Computed values

According to GGA-PBEsol, NaHoO$_2$ (R$\bar{3}$m, #166) has a mean atomic volume of 13.6 Å³ per atom.
At the rVV10 level, C$_5$H$_{12}$Se$_4$ (I$\bar{4}$, #82) shows a mean atomic volume of 12.3 Å³ per atom.
At the HSE06 hybrid DFT level, Cs$_2$CaSnO$_4$ (P1, #1) shows a mean atomic volume of 17.6 Å³ per atom.
At the MACE-MPA-0 (machine-learned potential) level, TaMoRuCo$_4$Rh (Amm2, #38) (uniaxial strain ε = +1.5% along [100]) shows a mean atomic volume of 12.9 Å³ per atom.